When a Zr atom occupying an Al lattice site (ZrAl) in monoclinic ordered Sc0.125Al0.875N (space group No. 8) (ordered alloy, Wyckoff position 2a, coordinated by 4 N at an average distance of 1.91 Å) is calculated with DFT (r2SCAN), the Bader charge of the Zr atom in charge state +1 is 2.32 e and the Bader charge of the Zr atom in charge state 0 is 2.01 e.
When a top Zr atom (originally bonded to already come out onto the surface, 6.4 Å from its site, and has 6 F) carrying 1 PMe3 on fluorinated monoclinic ZrO2(-111) surface at a F coverage of 18.0 nm⁻² (surface: rebuilt, cell area: 1.33 nm²) is calculated with r2SCAN+rVV10 (remark: a state may be metastable; the surface has many rebuilt forms, and lower ones may exist; the surface is metastable, as it has a lower form), the Zr Bader charge is 2.71 e, the summed ligand Bader charge is 0.25 e, the outward movement of the Zr atom is -1.27 Å, the shortest Zr–surface bond length is 2.18 Å and the number of remaining Zr–surface bonds is 4.
When a top Zr atom (originally bonded to 6 F) carrying 2 acac (the surface has 2 F fewer) on (-111) surface of β-ZrF4 (surface unit cell of 1.80 nm²) is calculated with r2SCAN+rVV10, the Zr Bader charge is 2.78 e, the summed ligand Bader charge is -1.08 e, the outward movement of the Zr atom is 1.28 Å, the shortest Zr–surface bond length is 2.11 Å and the number of remaining Zr–surface bonds is 3.
We ran r2SCAN+rVV10 on a top Zr atom (originally bonded to 6 F) carrying 3 H (the surface has 3 F fewer) on (100) surface of β-ZrF4 (surface unit cell of 1.54 nm²) and found that its Zr Bader charge is 2.64 e, its summed ligand Bader charge is -1.59 e, its outward movement of the Zr atom is -0.35 Å, its shortest Zr–surface bond length is 2.08 Å and its number of remaining Zr–surface bonds is 3.